Simulation summary

L12 Pt3Ag (space group Pm-3m), +2% uniaxial strain along [110]
functional: DFT-HSE06
density of states within about 0.2 eV of the Fermi level: 0.641 states/eV per atom
mean Fermi velocity: 5.444 10⁵ m/s
energy relative to the unstrained cell: 2.617 meV/atom
uniaxial stress, positive in tension: 2.502 GPa

C1 N1 Sc4 (space group P2/m)
functional: DFT (LDA)
density of states within about 0.2 eV of the Fermi level: 0.958 states/eV per atom

In1 Mo2 Sn3 (space group Fmm2)
functional: HSEsol
density of states within about 0.2 eV of the Fermi level: 0.457 states/eV per atom

Au2 In3 Sc2 Zn1 (space group P4̄m2), cell parameters taken from Mg₃Sc₂Au₂Zn
functional: BLYP
density of states within about 0.2 eV of the Fermi level: 0.477 states/eV per atom